Simulation summary

Bi$_3$AsSe$_3$O$_4$ (Amm2)
functional: SCAN+rVV10
remark: doubtful: it includes the strain energy of another functional's geometry
E$_{mix}$ (ref. Bi$_4$Se$_3$O$_4$ and As$_4$Se$_3$O$_4$, both Amm2): -16.00 meV atom⁻¹